Calculated properties

With hybrid DFT (HSE06), we obtain for the (100) surface plane of layered antiperovskite Na₄OI₂ (11.6 Å film) a calculated minimum direct band gap of 3.303 eV. With DFT (LDA), we obtain for the (100) surface plane of Ti₂IrSi₂ in P4/mbm, No. 127 (6.1 Å film) an electronic density of states near the Fermi level (within about 0.2 eV) of 0.730 states/eV per atom. With HISS, we obtain for the (001) surface plane of Ba₂MgO₃ in C2/c, No. 15 (6.2 Å film) a calculated minimum direct band gap of 4.218 eV. Calculations on a neutral cobalt vacancy in Hf₂Co₂Pt₂ZnAl in P4̄m2, No. 115 (32-atom cell) with DFT (PBEsol) yield an electronic density of states near the Fermi level (within about 0.4 eV) of 0.554 states/eV per atom, an electron spin polarization in an energy window around EF of -7.60 %, a net spin magnetic moment per cell of 7.571 μ_B and a maximum atom-resolved spin moment of 1.154 μ_B. With DFT (LDA), we obtain for bismuth replacing tin in Sr₂Rh₃Sn in R3̄m, No. 166 (1 in 4) an electronic density of states near the Fermi level (within about 0.4 eV) of 0.630 states/eV per atom. Calculations on Ru₂Co₄NiPtAl₈ in I4/mmm, No. 139 with DFT (r2SCAN) yield an electronic density of states near the Fermi level (within about 0.4 eV) of 0.358 states/eV per atom, an arithmetic mean of the Voigt and Reuss shear moduli of 112.0 GPa, an E_Hill of 283.3 GPa, a maximum zone-centre vibrational frequency of the computational cell of 455.2 1/cm, an excess enthalpy over a mechanical mixture of P4/mmm RuCo₂NiAl₄ and P4/mmm RuCo₂PtAl₄ of 1.672 meV per atom and a Poisson's ratio (Voigt–Reuss–Hill average) of 0.264. Calculations on fluorine replacing oxygen (site 3 of 4) in BaGa₄O₇ in C2/c, No. 15 (1 in 14) with DFT (PBEsol) yield an energy of substitution of 0.80 eV. With vdW-DF-cx, we obtain for tin replacing gallium in GaB₄P₅ in R3m, No. 160 (1 in 4) (remark: doubtful: it includes the strain energy of another functional's geometry) an energy of substitution of 2.34 eV. Calculations on the (100) surface plane of Ca₂Pd₃ in P4/mbm, No. 127 (3.5 Å film) with DFT (PBEsol) (remark: doubtful) yield a workfunction of 3.17 eV. Calculations on Ca₂MgS₃ in P3̄m1, No. 164 with evGW@r²SCAN yield a calculated largest energy gap near the Fermi level of 4.913 eV and a calculated gap between the highest occupied and lowest unoccupied levels of 4.913 eV. Calculations on MnNiCu₂ in I4/mmm, No. 139 with DFT (PBEsol) yield a speed of sound (longitudinal, polycrystalline) of 5.483 km s⁻¹, a transverse wave speed cT in a polycrystalline solid of 2.801 km s⁻¹ and a Debye temperature derived from elastic moduli of 414.6 K. With r²SCAN+rVV10, we obtain for copper replacing platinum (next to 4 Mn and 8 Pt) in YMnPt₆ in P4/mmm, No. 123 (1 in 24) an electronic density of states near the Fermi level (within about 0.4 eV) of 0.663 states/eV per atom, an electron spin polarization in an energy window around EF of 5.68 % and a maximum atom-resolved spin moment of 4.205 μ_B.